Calculated properties

Crystal & Symmetry & Case & Method & Remark & Result & experiment \\
\hline
Al3SbO7 & R3m & on the lattice of Al3PO7 & evGW@r²SCAN & - & calculated smallest direct gap 5.120 eV & - \\
MnFeCo$_{4}$Ga$_{2}$ intermetallic & R3m & R3m chemical order, 75% hetero-pairs & MACE-MPA-0 (machine-learned potential) & - & G$_{VRH}$ 89.55 GPa; Young's modulus (Voigt–Reuss–Hill average) 230.7 GPa; maximum phonon frequency at Γ (simulation cell) 252.7 1/cm; configurational energy relative to the ordered R$\bar{3}$m structure containing 100% unlike pairs 31.10 meV/atom; ν$_{H}$ 0.288; speed of sound (longitudinal, polycrystalline) 5.952 km/s & - \\
InAlTe$_{2}$ (indium aluminum telluride) & Cm & - & r2SCAN & - & conduction-band effective mass 0.31 m₀ & - \\
Zr$_{6}$CBi & R$\bar{3}$ & cell parameters taken from Zr$_{6}$CSb & r²SCAN+SOC & - & DOS near E$_{F}$ (about ±0.2 eV) 0.512 states/eV per atom & - \\
Ni$_{5}$Cu intermetallic & P$\bar{6}$m2 & - & WC & - & net magnetization 0.48 μB/atom & - \\
C$_{12}$H$_{12}$N$_{2}$Te$_{2}$ & P$\bar{1}$ & +3% uniaxial strain parallel to [001] & PET-OMAD-S+D3(BJ) (machine-learned potential) & - & E(ε) − E(0) 0.266 meV/atom; longitudinal stress in uniaxial tension (+) or compression (−) 0.243 GPa & - \\
TiCoCuZn intermetallic & F$\bar{4}$3m & - & HSE06 & - & calculated electronic band gap 0.00 eV & - \\
Ta$_{11}$Mn intermetallic & Cmmm & - & MACE-MPA-0 (machine-learned potential) & - & G$_{VRH}$ 52.97 GPa; Young's modulus (Voigt–Reuss–Hill average) 146.9 GPa; ν$_{H}$ 0.387; speed of sound (longitudinal, polycrystalline) 4.219 km/s; v$_{t}$ (polycrystal) 1.815 km/s; θ$_{D}$ from the mean sound velocity 234.7 K & - \\
Cu$_{2}$GaAlS$_{4}$ (copper gallium aluminum sulfide) & I$\bar{4}$ & +1.5% uniaxial strain parallel to [110] & r2SCAN & - & conduction-band effective mass 0.22 m₀ & - \\
PbSnZnSe$_{3}$ (lead tin zinc selenide) & I4mm & at a pressure of 3 GPa & HSE06 & - & calculated electronic band gap 0.00 eV & - \\
YAgSe$_{2}$ (yttrium silver selenide) & C2/m & -1.5% (100) biaxial strain & PET-MAD-S 1.6 (machine-learned potential) & - & E(ε) − E(0) 3.255 meV/atom; average in-plane stress (tensile positive) -1.338 GPa & - \\
Sc$_{4}$PTe$_{4}$ & I4/m & - & PET-OMat-S (machine-learned potential) & - & formation energy -1.21 eV/atom & - \\
CuSn2Zn3O6 & P4mm & - & rev-vdW-DF2 & - & reflectance (589 nm) 20.95 %; optical constant n at 589 nm 2.597; 589 nm extinction coefficient 0.450; optical constant n at 193 nm 1.802; 193 nm extinction coefficient 1.404 & - \\
Ni$_{12}$AlAgCu$_{2}$ intermetallic & P$\bar{1}$ & - & MACE-MPA-0 (machine-learned potential) & - & mean atomic volume 11.6 Å^3/atom & - \\
CsCaBiBr$_{6}$ (cesium calcium bismuth bromide) & P312 & - & r2SCAN & - & calculated electronic band gap 4.00 eV & - \\
HgZnSn$_{2}$Sb$_{4}$ (mercury zinc tin antimonide) & Fmm2 & - & GAM & doubtful: it includes the strain energy of another functional's geometry & energy difference ΔE with respect to the I$\bar{4}$ ordered configuration 8.423 meV/atom & - \\
C$_{6}$H$_{6}$BFO$_{2}$ & P2$_{1}$/c & +2% (010) biaxial strain, out-of-plane dimension fixed & r2SCAN & doubtful & directionally averaged hole effective mass (harmonic mean) 3.966 m₀ & - \\
MAX-phase InZr$_{2}$N & - & - & HISS & - & calculated electronic band gap 0.00 eV & - \\
Sc$_{2}$KRbP$_{2}$O & I4mm & cell parameters taken from RbKSc$_{2}$As$_{2}$O & PBEsol & - & DOS near E$_{F}$ (about ±0.2 eV) 0.195 states/eV per atom & - \\
PtSn$_{2}$S$_{3}$Se$_{3}$ & P3m1 & - & r²SCAN+rVV10 & - & directionally averaged hole effective mass (harmonic mean) 1.301 m₀ & - \\
C$_{3}$H$_{9}$ClSi & P2$_{1}$/m & - & r²SCAN+D3(BJ)-ATM & - & calculated smallest direct gap 6.449 eV & - \\
Pb4SeSTe2 & I-4 & - & PBEsol & - & mean atomic volume 41.4 Å^3/atom & - \\
Ga$_{2}$B$_{3}$NSb$_{4}$ & R3m & - & PBEsol & - & formation energy 0.52 eV/atom & - \\
tetragonal BiOBr & - & -4.5% (001) biaxial strain & HSE06+D3 & - & calculated electronic band gap 3.64 eV & unstrained BiOBr (P4/nmm): band gap = 2.75 eV (indirect) \\